Calculated properties

r2SCAN predicts that Ag5AtF4 in C2/m has a density of states at the Fermi level with spin-orbit coupling of 0.003 per eV per atom. r2SCAN gives CrAm3N5 in I4/mcm a density of states at the Fermi level with spin-orbit coupling of 0.52 per eV per atom.